Calculations on an α-Ga2O3(0001) slab (R-3c) (film thickness 4.5 Å) with PBE+D3(BJ) yield an electron affinity of 3.92 eV. Experiment gives Ga2O3 (C2/m) an electron affinity of 4 eV (approximate).
Calculations on a B1 PbS(110) slab (film thickness 8.5 Å) with GGA-PBE yield an electron affinity of 3.27 eV. Experimentally, PbS (Fm-3m) has an electron affinity of 4.6 eV (300 K).